RhTaTi$_2$ (Ama2) by SevenNet-0 (machine-learned potential) => bulk modulus 188 GPa
PbCaCl$_4$ (C2/m) by rSCAN (remark: doubtful) => harmonic mean of the directional hole effective masses 0.956 m0
Cu$_5$AuPt$_4$ (P4/mmm) by PET-OMat-S (machine-learned potential) => mean atomic volume 14.0 Å³/atom
double perovskite YBa$_2$SbO$_6$ by SCAN+rVV10 => E$_{onset}$ (α = 10 μm⁻¹) 5.798 eV, spectral reflectance at 589 nm 11.43 %, real part of the complex refractive index at 589 nm 2.022, extinction coefficient at 589 nm 0.000, real part of the complex refractive index at 193 nm 2.870, extinction coefficient at 193 nm 0.713
Rb$_2$Cd$_2$AsBi (P4mm) by GGA-PBEsol => mean atomic volume 31.8 Å³/atom
Al$_4$NiPtRu$_2$ (P4mm) by HSE => C$_{33}$ 384.9 GPa, C$_{44}$ 105.0 GPa, Poisson's ratio from the Hill-averaged bulk and shear moduli 0.281, v$_L$ (polycrystal) 6.177 km/s, polycrystalline shear wave velocity 3.410 km/s, elastic Debye temperature θ$_D$ 479.8 K
CrAu3 (Pm-3m) by DFT-LDA => bulk modulus 175 GPa
CoMn$_3$ (P$\bar{4}$m2) by PBEsol+DMFT => theoretical VBM–CBM gap 0.00 eV
MnCd$_3$S$_3$Se (Amm2) by HSE (remark: doubtful: it includes the strain energy of another functional's geometry) => E$_{form}$ -0.83 eV per atom
VF5 (P4/n) by r²SCAN (remark: doubtful) => average electron effective mass 9.06 m0
ZnMgS$_2$ (P$\bar{4}$m2), +1.5% biaxial strain in the (001) plane by GGA-PBEsol => static ε$_r$ 8.0
YbPt5 (Cm), -1% biaxial strain in the (001) plane by GGA-PBEsol => mean atomic volume 16.7 Å³/atom